* HgAlSeBr [Cm]: HSE06 calculated direct band gap 3.255 eV
* Ag2ZnSiSe4 [I-4]: PBEsol calculated direct band gap 0.780 eV